As2 Gd1 Pd3(001) surface (C2/m, #12) / DFT-r2SCAN / surface energy σ 1.0 J m⁻²